Relaxed structures from a DFT study of SF6 adsorbed on GaN(0001), with OH on three in four of the top Ga atoms and H2O on the rest

They can include metastable forms and reference structures, such as a clean host or a free molecule. Learned potentials proposed many of the starting structures, and made any amorphous part.

A slab (F6Ga48H24N48O12S), relaxed in r2SCAN+rVV10 with the first 57 atoms held:
139
Lattice="11.0056 0 0 -5.5028 9.5311 0 0 0 33" pbc="T T F"
H 1.828 0.011 5
H -0.904 1.588 5.001
H 1.827 3.166 5.001
H 7.331 3.188 5
H 4.599 4.765 5.001
H 7.33 6.343 5
H 1.828 6.365 5.001
H -0.904 7.942 5.001
H 1.827 9.52 5.001
N 7.339 0.003 6.021
N 4.586 1.588 5.954
N 10.085 1.588 6.021
N 1.836 3.18 6.021
N 7.339 3.174 6.02
N -0.917 4.766 5.954
N 4.582 4.765 6.021
N -3.667 6.357 6.02
N 1.836 6.351 6.021
N -0.921 7.942 6.021
N 4.586 7.942 5.954
N -3.667 9.528 6.02
Ga 3.708 0.068 6.604
Ga 0.917 1.588 6.64
Ga 6.341 1.589 6.604
Ga 3.708 3.109 6.604
Ga -1.795 3.245 6.604
Ga 0.839 4.766 6.604
Ga 6.42 4.765 6.64
Ga -1.795 6.286 6.604
Ga 3.708 6.422 6.604
Ga 0.917 7.942 6.64
Ga 6.342 7.943 6.604
Ga 3.708 9.463 6.603
N 3.668 0 8.56
N 9.171 0 8.56
N 0.917 1.589 8.56
N 6.42 1.589 8.56
N -1.834 3.177 8.56
N 3.668 3.177 8.56
N 0.917 4.766 8.56
N 6.42 4.766 8.56
N -1.834 6.354 8.56
N 3.668 6.354 8.56
N -4.586 7.943 8.56
N 0.917 7.943 8.56
Ga 1.834 0 9.198
Ga 7.337 0 9.198
Ga -0.917 1.589 9.198
Ga 4.586 1.589 9.198
Ga 1.834 3.177 9.198
Ga 7.337 3.177 9.198
Ga -0.917 4.766 9.198
Ga 4.586 4.766 9.198
Ga -3.668 6.354 9.198
Ga 1.834 6.354 9.198
Ga -0.917 7.943 9.198
Ga 4.586 7.943 9.198
N -0.913 1.603 11.133
N 1.837 3.172 11.143
N 7.336 3.163 11.144
N -0.917 4.775 11.141
N 4.587 4.769 11.142
N 7.34 6.341 11.134
N 1.828 6.356 11.142
N -0.913 7.942 11.145
N 4.586 7.955 11.135
N -3.667 9.526 11.132
N 1.824 9.527 11.149
N 4.589 1.591 11.153
Ga 9.168 0.021 11.772
Ga 0.918 1.576 11.78
Ga 6.418 1.582 11.823
Ga -1.832 3.191 11.793
Ga 3.671 3.178 11.785
Ga 0.913 4.763 11.786
Ga 6.428 4.753 11.783
Ga -1.836 6.358 11.804
Ga 3.665 6.368 11.763
Ga -4.579 7.931 11.768
Ga 0.914 7.938 11.816
Ga -1.836 9.528 11.791
N 9.179 0.041 13.706
N 0.928 1.568 13.714
N -1.832 3.204 13.727
N 6.421 4.736 13.716
N 0.92 4.751 13.732
N -1.85 6.36 13.748
N 3.678 6.387 13.707
N 6.425 7.919 13.702
N -1.845 9.53 13.725
N 6.412 1.567 13.795
N 3.672 3.198 13.753
N 0.917 7.922 13.768
Ga 1.826 3.162 14.305
Ga 4.599 4.793 14.284
Ga 4.598 7.981 14.265
Ga -0.903 1.625 14.366
Ga 4.563 1.578 14.392
Ga 7.354 3.163 14.402
Ga -0.918 4.78 14.404
Ga 1.849 6.334 14.381
Ga 7.323 6.337 14.383
Ga -0.935 7.947 14.4
Ga -3.671 9.508 14.373
Ga 1.857 9.506 14.404
O 4.235 1.659 16.212
O -0.654 1.827 16.174
O 1.914 2.853 16.226
O 7.596 3.264 16.22
O -0.728 5.103 16.202
O 4.61 5.069 16.201
O 2.192 6.085 16.174
O 6.976 6.242 16.201
O -1.015 8.178 16.216
O 4.662 8.232 16.186
O -3.965 9.381 16.195
O 2.246 9.368 16.202
H 2.761 2.305 16.398
H 3.738 5.528 16.424
H 5.427 5.636 16.395
H 3.833 8.746 16.424
H 5.515 8.749 16.386
H 1.106 2.342 16.486
H 4.288 0.765 16.586
H 9.509 2.064 16.59
H 7.452 5.472 16.551
H 1.437 5.646 16.593
H -3.334 8.751 16.573
H 6.888 2.834 16.713
H -1.056 4.371 16.735
H -0.965 7.316 16.654
H 1.564 8.883 16.683
F 0.949 7.628 18.556
F 3.168 7.475 18.727
F 1.895 5.691 19.126
S 1.958 7.164 19.68
F 2.014 8.636 20.231
F 0.743 6.854 20.631
F 2.957 6.701 20.802

A slab (F6Ga48H24N48O12S), relaxed in r2SCAN+rVV10 with the first 57 atoms held:
139
Lattice="11.0056 0 0 -5.5028 9.5311 0 0 0 33" pbc="T T F"
H 1.828 0.011 5
H -0.904 1.588 5.001
H 1.827 3.166 5.001
H 7.331 3.188 5
H 4.599 4.765 5.001
H 7.33 6.343 5
H 1.828 6.365 5.001
H -0.904 7.942 5.001
H 1.827 9.52 5.001
N 7.339 0.003 6.021
N 4.586 1.588 5.954
N 10.085 1.588 6.021
N 1.836 3.18 6.021
N 7.339 3.174 6.02
N -0.917 4.766 5.954
N 4.582 4.765 6.021
N -3.667 6.357 6.02
N 1.836 6.351 6.021
N -0.921 7.942 6.021
N 4.586 7.942 5.954
N -3.667 9.528 6.02
Ga 3.708 0.068 6.604
Ga 0.917 1.588 6.64
Ga 6.341 1.589 6.604
Ga 3.708 3.109 6.604
Ga -1.795 3.245 6.604
Ga 0.839 4.766 6.604
Ga 6.42 4.765 6.64
Ga -1.795 6.286 6.604
Ga 3.708 6.422 6.604
Ga 0.917 7.942 6.64
Ga 6.342 7.943 6.604
Ga 3.708 9.463 6.603
N 3.668 0 8.56
N 9.171 0 8.56
N 0.917 1.589 8.56
N 6.42 1.589 8.56
N -1.834 3.177 8.56
N 3.668 3.177 8.56
N 0.917 4.766 8.56
N 6.42 4.766 8.56
N -1.834 6.354 8.56
N 3.668 6.354 8.56
N -4.586 7.943 8.56
N 0.917 7.943 8.56
Ga 1.834 0 9.198
Ga 7.337 0 9.198
Ga -0.917 1.589 9.198
Ga 4.586 1.589 9.198
Ga 1.834 3.177 9.198
Ga 7.337 3.177 9.198
Ga -0.917 4.766 9.198
Ga 4.586 4.766 9.198
Ga -3.668 6.354 9.198
Ga 1.834 6.354 9.198
Ga -0.917 7.943 9.198
Ga 4.586 7.943 9.198
N -0.914 1.602 11.132
N 1.836 3.172 11.144
N 7.334 3.163 11.142
N -0.917 4.775 11.141
N 4.587 4.77 11.142
N 7.339 6.341 11.134
N 1.828 6.355 11.142
N -0.913 7.943 11.145
N 4.585 7.955 11.136
N -3.668 9.525 11.132
N 1.825 9.526 11.149
N 4.588 1.59 11.152
Ga 9.168 0.021 11.773
Ga 0.916 1.576 11.778
Ga 6.418 1.58 11.822
Ga -1.834 3.191 11.791
Ga 3.672 3.178 11.783
Ga 0.913 4.764 11.789
Ga 6.428 4.753 11.783
Ga -1.836 6.359 11.802
Ga 3.664 6.368 11.766
Ga -4.58 7.931 11.769
Ga 0.914 7.937 11.818
Ga -1.836 9.528 11.792
N 9.179 0.042 13.708
N 0.925 1.567 13.711
N -1.836 3.204 13.723
N 3.674 3.198 13.75
N 6.422 4.735 13.716
N 0.92 4.751 13.738
N -1.85 6.362 13.745
N 3.675 6.387 13.711
N 6.423 7.918 13.703
N -1.847 9.53 13.727
N 6.411 1.564 13.791
N 0.917 7.92 13.771
Ga 1.826 3.159 14.296
Ga 4.6 4.793 14.283
Ga 4.596 7.981 14.267
Ga -0.906 1.629 14.367
Ga 4.563 1.578 14.39
Ga 7.352 3.161 14.403
Ga -0.924 4.78 14.399
Ga 1.847 6.333 14.394
Ga 7.325 6.336 14.381
Ga -0.935 7.947 14.401
Ga -3.674 9.508 14.373
Ga 1.856 9.505 14.404
O 4.239 1.664 16.213
O -0.661 1.857 16.174
O 1.929 2.845 16.209
O 7.577 3.228 16.22
O -0.791 5.109 16.198
O 4.635 5.069 16.198
O 2.208 6.107 16.189
O 6.983 6.245 16.202
O -1.014 8.168 16.219
O 4.656 8.236 16.189
O -3.971 9.395 16.195
O 2.249 9.361 16.202
H 2.785 2.303 16.382
H 3.776 5.536 16.436
H 5.466 5.626 16.388
H 3.82 8.744 16.42
H 5.504 8.759 16.389
H 1.13 2.329 16.482
H 4.285 0.77 16.589
H 9.494 2.07 16.586
H 7.502 5.51 16.567
H 1.466 5.67 16.629
H -0.98 7.301 16.65
H -3.347 8.76 16.576
H 6.857 2.801 16.698
H -0.968 4.316 16.716
H 1.575 8.862 16.68
F 0.884 4.348 18.642
F 3.104 4.147 18.689
F 1.818 2.374 19.088
S 1.939 3.823 19.693
F 2.053 5.272 20.296
F 2.986 3.299 20.744
F 0.77 3.499 20.695

A slab (F6Ga48H24N48O12S), relaxed in r2SCAN+rVV10 with the first 57 atoms held:
139
Lattice="11.0056 0 0 -5.5028 9.5311 0 0 0 33" pbc="T T F"
H 1.828 0.011 5
H -0.904 1.588 5.001
H 1.827 3.166 5.001
H 7.331 3.188 5
H 4.599 4.765 5.001
H 7.33 6.343 5
H 1.828 6.365 5.001
H -0.904 7.942 5.001
H 1.827 9.52 5.001
N 7.339 0.003 6.021
N 4.586 1.588 5.954
N 10.085 1.588 6.021
N 1.836 3.18 6.021
N 7.339 3.174 6.02
N -0.917 4.766 5.954
N 4.582 4.765 6.021
N -3.667 6.357 6.02
N 1.836 6.351 6.021
N -0.921 7.942 6.021
N 4.586 7.942 5.954
N -3.667 9.528 6.02
Ga 3.708 0.068 6.604
Ga 0.917 1.588 6.64
Ga 6.341 1.589 6.604
Ga 3.708 3.109 6.604
Ga -1.795 3.245 6.604
Ga 0.839 4.766 6.604
Ga 6.42 4.765 6.64
Ga -1.795 6.286 6.604
Ga 3.708 6.422 6.604
Ga 0.917 7.942 6.64
Ga 6.342 7.943 6.604
Ga 3.708 9.463 6.603
N 3.668 0 8.56
N 9.171 0 8.56
N 0.917 1.589 8.56
N 6.42 1.589 8.56
N -1.834 3.177 8.56
N 3.668 3.177 8.56
N 0.917 4.766 8.56
N 6.42 4.766 8.56
N -1.834 6.354 8.56
N 3.668 6.354 8.56
N -4.586 7.943 8.56
N 0.917 7.943 8.56
Ga 1.834 0 9.198
Ga 7.337 0 9.198
Ga -0.917 1.589 9.198
Ga 4.586 1.589 9.198
Ga 1.834 3.177 9.198
Ga 7.337 3.177 9.198
Ga -0.917 4.766 9.198
Ga 4.586 4.766 9.198
Ga -3.668 6.354 9.198
Ga 1.834 6.354 9.198
Ga -0.917 7.943 9.198
Ga 4.586 7.943 9.198
N -0.913 1.602 11.133
N 1.835 3.172 11.143
N 7.336 3.163 11.144
N -0.916 4.775 11.142
N 4.586 4.77 11.142
N 7.339 6.341 11.133
N 1.828 6.356 11.142
N -0.913 7.941 11.145
N 4.585 7.955 11.136
N -3.667 9.525 11.131
N 1.824 9.527 11.15
N 4.589 1.591 11.153
Ga 9.168 0.021 11.771
Ga 0.918 1.576 11.78
Ga 6.418 1.582 11.824
Ga -1.831 3.191 11.792
Ga 3.671 3.178 11.784
Ga 0.913 4.764 11.788
Ga 6.427 4.753 11.782
Ga -1.837 6.358 11.804
Ga 3.664 6.368 11.765
Ga -4.579 7.931 11.768
Ga 0.914 7.938 11.817
Ga -1.836 9.527 11.79
N 9.179 0.04 13.706
N 0.929 1.567 13.713
N -1.83 3.203 13.726
N 6.42 4.735 13.716
N 0.921 4.753 13.736
N -1.852 6.36 13.747
N 3.675 6.388 13.709
N 6.424 7.918 13.702
N -1.845 9.528 13.722
N 6.412 1.569 13.797
N 3.67 3.198 13.751
N 0.917 7.922 13.769
Ga 1.824 3.162 14.306
Ga 4.598 4.792 14.283
Ga 4.598 7.981 14.266
Ga -0.902 1.623 14.365
Ga 4.56 1.578 14.388
Ga 7.356 3.165 14.399
Ga -0.918 4.78 14.404
Ga 1.848 6.336 14.39
Ga 7.321 6.337 14.384
Ga -0.935 7.946 14.4
Ga -3.671 9.507 14.373
Ga 1.857 9.506 14.404
O 4.217 1.65 16.203
O -0.642 1.81 16.173
O 1.901 2.857 16.226
O 7.613 3.288 16.217
O -0.722 5.093 16.202
O 4.595 5.07 16.199
O 2.187 6.101 16.188
O 6.971 6.232 16.201
O -1.012 8.177 16.218
O 4.663 8.231 16.188
O -3.961 9.373 16.194
O 2.248 9.373 16.201
H 2.738 2.299 16.399
H 3.722 5.531 16.419
H 5.409 5.638 16.396
H 3.838 8.749 16.425
H 5.519 8.745 16.387
H 1.081 2.356 16.479
H 7.419 5.438 16.537
H 4.272 0.756 16.575
H 9.533 2.072 16.595
H 1.438 5.653 16.609
H -3.326 8.746 16.571
H 6.928 2.833 16.719
H -1.158 4.421 16.735
H -0.968 7.312 16.65
H 1.566 8.892 16.685
F 6.329 1.357 18.457
F 5.306 3.331 18.598
F 4.233 1.475 19.208
S 5.594 2.156 19.604
F 6.96 2.833 19.999
F 5.889 0.98 20.607
F 4.866 2.953 20.748

A slab (F6Ga48H24N48O12S), relaxed in r2SCAN+rVV10 with the first 57 atoms held:
139
Lattice="11.0056 0 0 -5.5028 9.5311 0 0 0 33" pbc="T T F"
H 1.828 0.011 5
H -0.904 1.588 5.001
H 1.827 3.166 5.001
H 7.331 3.188 5
H 4.599 4.765 5.001
H 7.33 6.343 5
H 1.828 6.365 5.001
H -0.904 7.942 5.001
H 1.827 9.52 5.001
N 7.339 0.003 6.021
N 4.586 1.588 5.954
N 10.085 1.588 6.021
N 1.836 3.18 6.021
N 7.339 3.174 6.02
N -0.917 4.766 5.954
N 4.582 4.765 6.021
N -3.667 6.357 6.02
N 1.836 6.351 6.021
N -0.921 7.942 6.021
N 4.586 7.942 5.954
N -3.667 9.528 6.02
Ga 3.708 0.068 6.604
Ga 0.917 1.588 6.64
Ga 6.341 1.589 6.604
Ga 3.708 3.109 6.604
Ga -1.795 3.245 6.604
Ga 0.839 4.766 6.604
Ga 6.42 4.765 6.64
Ga -1.795 6.286 6.604
Ga 3.708 6.422 6.604
Ga 0.917 7.942 6.64
Ga 6.342 7.943 6.604
Ga 3.708 9.463 6.603
N 3.668 0 8.56
N 9.171 0 8.56
N 0.917 1.589 8.56
N 6.42 1.589 8.56
N -1.834 3.177 8.56
N 3.668 3.177 8.56
N 0.917 4.766 8.56
N 6.42 4.766 8.56
N -1.834 6.354 8.56
N 3.668 6.354 8.56
N -4.586 7.943 8.56
N 0.917 7.943 8.56
Ga 1.834 0 9.198
Ga 7.337 0 9.198
Ga -0.917 1.589 9.198
Ga 4.586 1.589 9.198
Ga 1.834 3.177 9.198
Ga 7.337 3.177 9.198
Ga -0.917 4.766 9.198
Ga 4.586 4.766 9.198
Ga -3.668 6.354 9.198
Ga 1.834 6.354 9.198
Ga -0.917 7.943 9.198
Ga 4.586 7.943 9.198
N -0.913 1.603 11.133
N 1.836 3.172 11.144
N 7.335 3.163 11.143
N -0.916 4.774 11.141
N 4.587 4.77 11.142
N 7.339 6.341 11.133
N 1.828 6.356 11.143
N -0.913 7.942 11.145
N 4.585 7.955 11.136
N -3.668 9.526 11.132
N 1.825 9.527 11.149
N 4.589 1.591 11.152
Ga 9.168 0.022 11.771
Ga 0.917 1.577 11.781
Ga 6.418 1.581 11.822
Ga -1.833 3.191 11.792
Ga 3.672 3.179 11.785
Ga 0.914 4.763 11.789
Ga 6.428 4.753 11.783
Ga -1.836 6.357 11.801
Ga 3.664 6.368 11.765
Ga -4.579 7.931 11.769
Ga 0.914 7.938 11.817
Ga -1.836 9.529 11.789
N 3.656 0.001 13.722
N 9.181 0.041 13.705
N 0.928 1.569 13.714
N -1.833 3.205 13.726
N 6.422 4.735 13.717
N 0.921 4.752 13.738
N -1.85 6.359 13.743
N 3.676 6.388 13.71
N 6.425 7.918 13.703
N 6.412 1.566 13.792
N 3.673 3.198 13.753
N 0.916 7.922 13.77
Ga 1.827 3.161 14.305
Ga 4.6 4.793 14.284
Ga 4.598 7.982 14.266
Ga -0.904 1.627 14.366
Ga 4.564 1.578 14.389
Ga 7.353 3.162 14.403
Ga -0.922 4.781 14.403
Ga 1.848 6.336 14.391
Ga 7.325 6.336 14.382
Ga -0.938 7.947 14.394
Ga -3.672 9.508 14.373
Ga 1.858 9.506 14.403
O 4.239 1.659 16.21
O -0.661 1.845 16.174
O 1.923 2.852 16.226
O 7.586 3.235 16.221
O -0.767 5.113 16.203
O 4.626 5.072 16.2
O 2.198 6.116 16.188
O 6.98 6.24 16.202
O -1.048 8.164 16.209
O 4.663 8.235 16.187
O -3.964 9.388 16.195
O 2.252 9.365 16.199
H 2.773 2.307 16.394
H 3.767 5.541 16.433
H 5.456 5.628 16.39
H 3.832 8.751 16.419
H 5.516 8.752 16.387
H 1.121 2.335 16.49
H 4.287 0.766 16.585
H 9.495 2.069 16.584
H 7.485 5.494 16.562
H 1.444 5.692 16.622
H -1.007 7.297 16.638
H -3.327 8.761 16.571
H 6.873 2.799 16.703
H -0.996 4.339 16.728
H 1.592 8.845 16.672
F 5.651 0.256 18.643
F 0.936 7.703 18.552
F -1.142 8.081 19.262
S 0.282 8.604 19.674
F 1.71 9.124 20.08
F 0.421 7.42 20.7
F -0.366 9.501 20.79
